DFT results

formula	case	theory	remark	result
AsH3 adsorbed on Si0.5Ge0.5(100)-(2×1), with one H on each dimer atom	coverage 0.82 per nm², intact	r2SCAN+rVV10	one random arrangement of the alloy	nearest nonbonded approach of adsorbate As to surface H 2.97 angstrom; largest adsorption-induced change in As-H bond length 0.004 angstrom
AsH₃ adsorption on Si(100)-2×1 with a single H on each atom of every dimer	coverage 0.85 per nm², intact	r2SCAN+rVV10	-	nearest nonbonded approach of adsorbate As to surface H 2.96 angstrom; largest adsorption-induced change in As-H bond length 0.004 angstrom
AsMe3 adsorbed on hydroxylated α-Al2O3(0001), with 15.3 bridging OH per nm²	coverage 0.73 per nm², intact	r2SCAN+rVV10	-	nearest nonbonded approach of adsorbate As to surface H 2.58 angstrom
AsEt3 adsorbed on α-cristobalite SiO2(101) with 4.9 single silanols per nm²	coverage 0.61 per nm², intact	r2SCAN+rVV10	-	nearest nonbonded approach of adsorbate As to surface H 2.32 angstrom; largest adsorption-induced change in As-C bond length -0.016 angstrom
AsH₃ on NH-terminated TiN(111), with 1 ML NH in the next-layer N sites	coverage 1.08 per nm², intact	r2SCAN+rVV10	an idealized termination	nearest nonbonded approach of adsorbate As to surface H 2.88 angstrom; largest adsorption-induced change in As-H bond length 0.003 angstrom